First-principles data

We ran LDA on WSSe bilayer halfway between AbA BcB and AbA CaC stacking, lower layer S-W-Se and upper layer Se-W-S from the bottom (-4% in-plane biaxial strain, sites labeled bottom to top, uppercase for anions and lowercase for cations) (remark: not checked against measurements) and found that its energy relative to AbA BcB stacking is 12.91 meV per unit cell and its interlayer spacing between the facing atomic planes is 3.331 Å.
When Rh(PF$_{3}$)$_{2}$* dissociation into Rh(PF$_{3}$)* and PF$_{3}$* on Rh(100) is calculated with r2SCAN+rVV10//rev-vdW-DF2 (remark: the same calculation in rev-vdW-DF2 missed its lab check; a ligand is bound by another atom than usual; an earlier saddle may be higher), the activation barrier from the adsorbed reactant is 0.24 eV.
When the reaction O-Co(EtCp)* + H2O → O-Co(OH)* + EtCpH (co-reactant's ligand exchange; following O-H* + Co(EtCp)2 → O-Co(EtCp)* + EtCpH; the grafted Co is bonded to one O and one OH of the surface) on α-cristobalite SiO$_{2}$(101) with single silanols (one OH per surface Si) at 4.9 per nm² (lateral cell area of 1.63 nm²) is calculated with RPBE//r2SCAN+rVV10 (remark: not checked against measurements), the reaction energy (from the separated reactants to the separated products) is 0.25 eV, the reaction energy (from the separated reactants to the adsorbed products, before desorption) is -0.16 eV and the desorption energy of the gaseous product is 0.42 eV.
When Bi2/Pt(111) (lowest-lying isomer found, unreacted with the support) is calculated with RPBE (remark: the same calculation in r2SCAN+rVV10 missed its lab check), the binding energy per atom against isolated adatoms (positive if bound) is -0.20 eV, the energy to detach one atom as an isolated adatom is -0.41 eV and the binding energy per atom against free atoms (positive if bound) is 3.64 eV.
We ran DD-PBE0 on an H at an O vacancy site in amorphous In Ge oxide with In and Ge in the atomic ratio 5:1 (remark: a learned potential made the glass; not checked against measurements; leaves out levels buried in the valence band; some of its traps are shallow in r2SCAN, and may ionise in a larger cell) and found that its standard deviation over sites of the filled Kohn-Sham defect level (charge -1) is 0.40 eV.
We ran r2SCAN on interstitial Li diffusion in wurtzite beryllium oxide (path: the lowest for long-range travel within one plane, charge +1) (remark: not checked against measurements) and found that its migration barrier at a hydrostatic volume change of -1.5% is 1.463 eV, its migration barrier at a hydrostatic volume change of +1.5% is 1.305 eV, its migration barrier at -2% biaxial strain in the (001) plane is 1.278 eV, its migration barrier at +2% biaxial strain in the (001) plane is 1.464 eV, its migration barrier at -1% strain under uniaxial stress along [100] is 1.364 eV and its migration barrier at +1% strain under uniaxial stress along [100] is 1.399 eV.
When an ordered monolayer of the thiol C6H6S (R-SH → RS* + ½ H2, R = phenyl) on bare CoSi2(111), ending in a Si-Co-Si trilayer is calculated with r2SCAN+rVV10 on rev-vdW-DF2 geometries (remark: not checked against measurements; a small difference, which magnifies errors), the reaction energy per added molecule (on going from 3.28 to 4.10 per nm², negative if favourable) is -1.2 eV.
When an O atom (bonded to 2 In and 1 Ga; 2.98 Å from the defect) at an O vacancy holding two H (charge +2; as one H on metal and a hydroxyl; the missing O was bonded to 3 In and 1 Zn; nearest metals In at 2.1 Å, In at 2.3 Å, Zn at 2.3 Å, In at 2.6 Å and Ga at 3.3 Å) in amorphous 4:1:1 indium-gallium-zinc oxide is calculated with r2SCAN (remark: not checked against measurements; a learned potential made the glass; without the cell's charged background, about 0.2 eV higher per unit of positive charge; with the core hole its sign may differ), the initial-state O 1s binding-energy shift (relative to its element's mean in the defect-free film) is 0.01 eV and the initial-state O 1s binding-energy shift (relative to the same atom without the defect) is 0.19 eV.
We ran CCSD(T)//ωB97X-D3(BJ) on the gas-phase dissociative electron attachment e⁻ + Sn(OH)(Me-amd) → Sn(OH) + Me-amd⁻ (Me-amd: N,N'-dimethylacetamidinato) (remark: not checked against measurements) and found that its thermochemical threshold energy at 0 K is 1.84 eV.
We ran r2SCAN on C on Si's site next to interstitial H in zinc-blende SiGe [F-43m] (an ordered alloy, charge 0, C3v symmetry, atom: the defect's H, with 1 C as neighbours) and found that its on-site force constant (stiffest axis, with all other atoms held) is 25.3 eV/Å², its on-site force constant (middle axis, with all other atoms held) is 3.10 eV/Å², its on-site force constant (softest axis, with all other atoms held) is 3.10 eV/Å² and its harmonic zero-point energy with H less that with D is 78 meV.
We ran RPBE on r2SCAN geometries on an Y atom occupying a Nb lattice site (Y$_{\mathrm{Nb}}$) in tetragonal NbAl$_{3}$ (niobium trialuminide) [I4/mmm] (chemical potentials bounded by the elemental phases or spontaneous vacancy formation, competing compounds not considered) (remark: not checked against measurements) and found that its solution energy (Nb-rich, Y from bulk Y) is 1.23 eV and its solution energy (Al-rich, Y from bulk Y) is -0.45 eV.
When In randomly substituted for Al in cubic Al (aluminum) [Fm-3m] (N$_{defects}$/N$_{sites}$ = 5.8/100) is calculated with PBEsol, the density is 3.16 g/cm³ and the volume change from the perfect crystal with as many sites (uncertain by 0.5 points or more) is 3.8 %.
We ran r2SCAN+rVV10 on the ligand transfer F* + AlCl(CH3)2 → CH3* + AlFCl(CH3), which hands CH3 to a top Mg atom (originally bonded to 5 F) on (110) facet of MgF$_{2}$ (A = 1.58 nm² per surface cell) (remark: the saddle may be that of another motion) and found that its Bader charge of the reacting Mg atom at the transition state is 1.75 e, its Bader charge of the reacting F atom at the transition state is -0.92 e, its Bader charge of the reacting Al atom at the transition state is 2.49 e and its Bader charge of the reacting C atom at the transition state is -0.56 e.
We ran DD-PBE0 on HSE06 geometries on a complex of an O self-interstitial and a Hf atom occupying a Ga lattice site (O$_{\mathrm{i}}$–Hf$_{\mathrm{Ga}}$) in β-gallium oxide (charge 0, spin 1/2, on the Ga site with 6 O at a mean 2.00 Å, about C1 symmetry, nucleus: O with 1 Ga at 2.00 Å, 2 O at 2.05 to 2.20 Å and 1 Hf at 2.08 Å, part of the defect and with the most spin) (remark: this charge is never the stable one) and found that its isotropic ¹⁷O hyperfine coupling a is -36.7 MHz, its axial ¹⁷O hyperfine coupling b (A∥ = a + 2b) is -109 MHz, its quadrupole coupling eQVzz/h of ¹⁷O is -8.99 MHz and its net spin on the atom (in its Voronoi cell) is 0.640 electrons.
When a neutral Sb atom on As's site in clean InAs(111)B(2×2) slab (lateral cell area of 1.92 nm²) is calculated with HSE06-D3(BJ)//r2SCAN+rVV10 (remark: r2SCAN+rVV10 missed its lab check), the segregation energy from the fifth atomic layer to an adatom's place (negative if favourable) is -0.33 eV, the segregation energy from the fifth atomic layer to the top atomic layer (a site that bears an adatom) (negative if favourable) is -0.08 eV, the segregation energy from the fifth atomic layer to the top atomic layer (a threefold site) (negative if favourable) is -0.20 eV and the segregation energy from the fifth atomic layer to the third atomic layer (negative if favourable) is -0.02 eV.
When a Ga atom (bonded to 4 O; 3.87 Å from the defect) at interstitial H (charge -1; as H on metal; nearest metals Ga at 1.6 Å, Ga at 2.0 Å, Ga at 2.9 Å, Ga at 3.0 Å and In at 3.1 Å) in amorphous indium-gallium oxide (1:2 In:Ga) is calculated with r2SCAN (remark: not checked against measurements; a learned potential made the glass; usually not the lowest form at this charge; without the cell's charged background, about 0.2 eV higher per unit of positive charge; with the core hole its sign may differ), the initial-state Ga 1s binding-energy shift (relative to its element's mean in the defect-free film) is -0.23 eV and the initial-state Ga 1s binding-energy shift (relative to the same atom without the defect) is -0.03 eV.